{"formula": "Mn3CoRu5Bi3", "sg": "Imm2", "xc": "MACE-MPA-0 (machine-learned potential)", "polycrystalline shear wave velocity [km s⁻¹]": 2.381, "Debye characteristic temperature from elastic data [K]": 317.0}
{"formula": "Ba2Au2Ag2SnGe3", "sg": "C2", "xc": "r2SCAN", "polycrystalline shear wave velocity [km s⁻¹]": 1.971, "Debye characteristic temperature from elastic data [K]": 227.4}
{"formula": "monoclinic KRbTiF4Cl2", "sg": "Cm", "xc": "SevenNet-0+D3(BJ) (machine-learned potential)", "polycrystalline shear wave velocity [km s⁻¹]": 1.759, "Debye characteristic temperature from elastic data [K]": 215.3}
{"formula": "tetragonal intermetallic FePt2Pd", "sg": "P4/mmm", "xc": "HSE06", "remark": "not the ground state", "polycrystalline shear wave velocity [km s⁻¹]": 1.889, "Debye characteristic temperature from elastic data [K]": 259.9}
{"formula": "monoclinic ScAl2In3Se6 (scandium aluminum indium selenide)", "sg": "Cm", "xc": "MACE-MPA-0 (machine-learned potential)", "polycrystalline shear wave velocity [km s⁻¹]": 1.806, "Debye characteristic temperature from elastic data [K]": 206.1}
{"formula": "orthorhombic Cd4HgTe5 (cadmium mercury telluride)", "sg": "Imm2", "xc": "PBEsol", "polycrystalline shear wave velocity [km s⁻¹]": 1.505, "Debye characteristic temperature from elastic data [K]": 155.1}
{"formula": "orthorhombic Al2TaAsO8", "sg": "Cmmm", "xc": "HSE06", "polycrystalline shear wave velocity [km s⁻¹]": 4.798, "Debye characteristic temperature from elastic data [K]": 746.3}
{"formula": "tetragonal intermetallic Sc3IrRuTl", "sg": "I4/mmm", "xc": "PET-OMat-S (machine-learned potential)", "polycrystalline shear wave velocity [km s⁻¹]": 2.274, "Debye characteristic temperature from elastic data [K]": 283.1}
{"formula": "monoclinic MgCu2GeTe3Se", "sg": "Cm", "xc": "PET-OMAD-S (machine-learned potential)", "polycrystalline shear wave velocity [km s⁻¹]": 1.853, "Debye characteristic temperature from elastic data [K]": 207.9}
{"formula": "monoclinic SrCa3Sn2O8 (strontium calcium tin oxide)", "sg": "Pm", "xc": "PBEsol", "polycrystalline shear wave velocity [km s⁻¹]": 3.503, "Debye characteristic temperature from elastic data [K]": 490.1}
{"formula": "triclinic AuBiW2O8 (gold bismuth tungsten oxide)", "sg": "P-1", "xc": "HSEsol", "polycrystalline shear wave velocity [km s⁻¹]": 2.213, "Debye characteristic temperature from elastic data [K]": 308.6}
{"formula": "monoclinic Ba2CuAgO3 (barium copper silver oxide)", "sg": "Cm", "xc": "PBEsol", "polycrystalline shear wave velocity [km s⁻¹]": 1.769, "Debye characteristic temperature from elastic data [K]": 213.5}